Simulation summary

crystal & space group & case & functional & remark & result & experiment \\
\hline
Mn solutes at the coherent Σ3 (112) twin, tilt axis [1-10], in bcc Mo & - & substitutional at Mo site, 2.74 solute atoms/nm² & LDA & the functionals differ on the solute's moment & manganese solute magnetic moment 2.02 Bohr magnetons & - \\
hydroxylated monoclinic ZrO2(-111), with 4.5 bridging OH per nm² & - & MoO2Cl2 adsorbed on a full inhibitor layer of butanal (bound by butanal + H* → C4H9O*; 3.0 per nm²), 1.33 nm² cell, gas at 10 Pa & transition-state theory on ωB97M-V//r2SCAN+rVV10 & not checked against measurements; it binds more strongly between the inhibitors; rates may be too high at low temperature; with estimated vibrations & base-10 logarithm of the equilibrium fractional coverage of the intact adsorbate at 400 °C, without reactions -3.9 & - \\
gas-phase dissociative ionization e⁻ + GeH2(OMe2) → GeH2⁺ (as loosely held pieces) + Me2O + 2 e⁻ & - & - & r2SCAN-D4//ωB97X-D3(BJ) & not checked against measurements & thermodynamic energy threshold E_thr at 0 K 9.67 eV & - \\
(101) surface of α-cristobalite SiO₂ with 4.9 Q³ silanols/nm² & - & band of the antisymmetric Si-Cl stretch of Cl bonded to Si (2 modes per cell) at the reacting site after the step O-H* + Si(nPr)Cl3 → O-SiCl3* + C3H8, 1.6 nm² supercell & r2SCAN+rVV10 & such values missed their lab check in r2SCAN+rVV10; the product may have lower forms & ν̃_harm of the band's lowest-wavenumber component 606 cm^-1; max. harmonic freq. in the band 617 cm^-1 & - \\
bare Ru(0001) surface & - & reaction TiCl4 → TiCl3* + Cl* at a full inhibitor layer of butanethiol (bound by BuSH → C4H9S* + ½ H2; 5.7 per nm²), less one molecule per cell,, at a gas pressure of 10 Pa, in a 1.57 nm² simulation cell & transition-state theory on r2SCAN+rVV10 & not checked against measurements; each molecule is taken to wait as the bound ion; from a constrained structure, not a true saddle; the adsorbed precursor is ionized, so this holds only at about one per cell; the inhibitors move aside, over an unknown barrier; the product can fall back, so it assumes a further step that takes 1 s; the top may be a constrained point on the way into the layer; with estimated vibrations & base-10 logarithm of the per-site net rate in s⁻¹ at 150 °C, assuming no competing reactions -2.1; base-10 logarithm of the per-site net rate in s⁻¹ at 250 °C, assuming no competing reactions -4.0; base-10 logarithm of the per-site net rate in s⁻¹ at 350 °C, assuming no competing reactions -5.4 & - \\
Si(100)-(2×1) with two Cl atoms per dimer, one at each end & - & surface Si atom (bonded to 3 Si, and to F of the adsorbate; 3.3 Å below the adsorbate-free surface's top heavy atom) beside reacted ClF3 (split into Cl (on Si) and 3 × F (on Si)), coverage 0.85 × 10¹⁴ cm⁻² & r2SCAN on r2SCAN+rVV10 geometries & other products may be lower & Si Bader charge (ground state) 0.75 e; atoms-in-molecules (AIM) charge on Si with the core vacancy present and its charge counted -0.36 e & - \\
cubic silicon carbide & #216 & slip by 1/2[1-10] on the (111) plane, shuffle set, 2% biaxial tensile strain in the slip plane & LDA on r2SCAN geometries & not checked against measurements & unstable SFE with both in-plane and out-of-plane relaxation 3542 mJ/m² & - \\
amorphous InGaZnO₄ surface with OH at an areal density of 6.9 nm⁻² & - & C atom (in C2H6GaO; bonded to 2 H, C and Ga) of the adsorbed product of the step O-GaEt2* + H2O → O-GaEt(OH)* + C2H6 (earlier: GaEt3 binds at O-H and loses Et as C2H6), coverage 0.86 × 10¹⁴ cm⁻² & HSE06 ΔSCF on r2SCAN+rVV10 geometries & its lab check passed, but had no case like this; one small patch, and a learned potential made the glass; the surface is metastable, as it has a lower form; the product may have lower forms & E_B(C 1s) (adsorbate-free surface E_vac = 0, calibrated to one experimental line) 289.51 eV & - \\
unsupported 5-cation-layer HfO₂ (110) slab cleaved from the cubic Fm-3m phase & - & pristine surface, fixed symmetry & r2SCAN+rVV10 & not checked against measurements; keeps its phase only while its symmetry is held & surface stress f along the 5.04 Å cell axis (f > 0 for tension) -1.99 N/m; surface stress perpendicular to the 5.04 Å cell edge (tensile positive) 6.73 N/m; magnitude of the shear component of the surface stress along the 5.04 Å axis 0.02 N/m & - \\
amorphous Si3N4 with 4.3 NH2 and 4.3 NH per nm² & - & reaction [C2H3O2]* + HfCp(OMe)3 → OMe* + [C2H3O2]Hf(C5H5)(OMe)2 (HfCp(OMe)3 = (cyclopentadienyl)trimethoxohafnium) at a full inhibitor layer of acetic acid (bound by AcOH + NH2* → C2H3O2* + NH3; 4.3 per nm²), 1.16 nm² cell & ωB97M-V//r2SCAN+rVV10 & not checked against measurements; its edge-sharing tetrahedra may be unusually reactive; one patch of a glass that a learned potential made; the by-product is still bonded; the slab has a lower form & energy change on going from the separated reactants to an intermediate that retains the by-product 0.12 eV & - \\
Ni2Si & Pnma & (012) surface, outer planes as cut: Ni/Ni/Si/Si at depths of 0.0/0.1/0.3/0.5 Å, axes: 5.0 × 3.7 × 7.0 Å & rev-vdW-DF2 & not checked against measurements & work function Φ 5.01 eV & Ni2Si (Pnma): work function 4.79 eV (polycrystal) \\
H substituting for O at the 180° domain wall on (010) in ferroelectric orthorhombic (Pca2_1) Hf₀.₅Zr₀.₅O₂ & - & DW with no tetragonal-mode reversal or polar-layer shift, alternating (001) cation planes, charge state +1, 3-coordinate O site at (0.25, 0.75, 0.25) of the nonpolar parent, 53 Å² of DW per defect, DW migration with O kept inside its cation tetrahedron & r2SCAN on r2SCAN+rVV10 geometries & not checked against measurements & domain-wall motion barrier without the defect, for the same wall area 0.158 eV & - \\
rhodium & - & - & r2SCAN + spin-orbit coupling + Boltzmann transport & - & electron mean free path λ at 295 K, from the ρλ product and the phonon-limited resistivity 6.91 nm; current-weighted average mean free path of electrons at 295 K 7.54 nm & - \\
amorphous HfO2 on amorphous SiO2 & - & O vacancy (charge 0; 3.1 Å into the amorphous SiO2 from the interface; nearest its centre are Si at 1.4 Å, Si at 1.4 Å and O at 2.2 Å) in a stack & PBEsol on HSE06 geometries & atoms' shifts narrowly missed their lab check; one small model of the interface & defect-induced O 1s BE shift without final-state effects (one atom 3.3 Å from the defect center, higher signed value of the 2 site types there) 0.18 eV; defect-induced initial-state O 1s binding-energy shift for one atom 3.6 Å from the defect center (lower-valued of 2 site types at that distance) -0.04 eV; defect-induced O 1s BE shift without final-state effects (one atom 3.6 Å from the defect center, higher signed value of the 2 site types there) 0.09 eV; initial-state Si 2p binding energy shift due to the defect, for a single atom 3.6 Å from the defect centre -0.05 eV; initial-state O 1s binding energy shift due to the defect, for a single atom 3.7 Å from the defect centre 0.00 eV & - \\
freestanding GaN thin film with (0001) orientation and 10 cation layers derived from the wurtzite structure (P63mc) & - & 2×2 supercell, 3 OH⁻ adsorbed on the positive surface and as many H⁺ on the negative surface per 35 Å² cell & r2SCAN+rVV10 & not checked against measurements & mean bond distance from N to its 4 nearest-neighbor cations at the surface the polarization points toward 1.95 angstrom; mean net Bader charge of N coordinated to 4 metal atoms at the positive polar face -1.60 e; ⟨d(M–OH)⟩ for OH bound to 1 cation on the P+ face 1.84 angstrom; mean net charge from Bader analysis of OH with 1 cation neighbour on the polarisation's positive face -0.66 e; mean length of the bonds from OH to its 2 coordinating metal ions at the positive polar termination 2.01 angstrom; average Bader charge of OH coordinated to 2 cations on the positively polarized surface -0.63 e & - \\
the reaction RuCl4* + AlH2* → AlH2Cl* + RuCl3* on Al-terminated RuAl(100) & - & - & r2SCAN+rVV10//rev-vdW-DF2 & the same calculation in rev-vdW-DF2 missed its lab check & activation energy E_a (reference: reactants adsorbed separately) 0.77 eV & - \\